Computed values

Crystal, Symmetry, Case, Theory, Result
molybdenum disulphide, -, free-standing 2D crystal, PBE, CBM depth below vacuum 4.3 eV
SnMoSe4, P-3m1, -, rev-vdW-DF2, atomic volume 23 Å3/atom
CdHgZn2Se4, P3m1, +3% biaxial strain in the (0001) plane, Stillinger-Weber (force field), atomic volume 26 Å3/atom
Ag3Al, Fm-3m, -, WC, calculated band-gap energy 0.0 eV